| Crystal | Case | Method | Remark | Electron barrier change ΔΦn upon polarization switching (away from the electrode minus toward it) [eV] | Switching-induced shift of the electron injection barrier, extrapolated to a thick film (P away from minus toward the electrode) [eV] | Effective screening length λ_eff [Å] |
|---|---|---|---|---|---|---|
| ferroelectric o-phase (Pca21) Hf0.5Zr0.5O2 (001) layer between two grounded Ti-terminated TiN (111) contacts | 8 cation planes thick, ordered alloy, rock-salt TiN strained to fit the film, abrupt single-domain model, polarization counted from cubic fluorite, with 1/2 O added for each outermost cation at its top interface, at the top electrode | r2SCAN+rVV10 | this method missed its lab check; includes any change in the interface's bonding | 0.23 | 0.25 | 0.020 |